* elemental ruthenium (Ru) (No. 194), Ti-P complex formed by replacing two Ru atoms with one Ti and one P, 3.75 Å pair in a 96-site cell, parent sites 3.79 Å apart, 4 host atoms common to both first shells: r2SCAN meta-GGA change in the relaxation volume on pairing 0.0 Å³, largest displacement of a host atom 0.04 Å, Bader charge of Ti 1.43 e, shortest Ti-Ru distance 2.64 Å, displacement of Ti off the lattice site 0.02 Å, Bader charge of P -0.35 e
* Rh (Fm-3m), H-N pair (interstitial H and interstitial N), 108-site supercell, 3.94 Å apart, sharing 1 host neighbour, H beside 6 Rh, N beside 6 Rh: r2SCAN meta-GGA change in the relaxation volume on pairing 0.1 Å³, largest displacement of a host atom 0.12 Å, Bader charge of H -0.09 e, shortest H-Rh distance 1.86 Å, Bader charge of N -0.88 e, shortest N-Rh distance 1.98 Å
* ruthenium monoaluminide (RuAl) (No. 221), pair of carbon interstitials, CsCl structure type, 108 lattice sites, pair separation 5.24 Å, no common host nearest neighbours, both C atoms with 2 Al and 4 Ru nearest neighbours: r2SCAN meta-GGA change in the relaxation volume on pairing 0.2 Å³, largest displacement of a host atom 0.44 Å, Bader charge of C -1.53 e, shortest C-Al distance 1.92 Å